Simulation summary

tetragonal MnAu3 (I4/mmm, #139); PET-OMat-S (machine-learned potential); bulk modulus B 122 GPa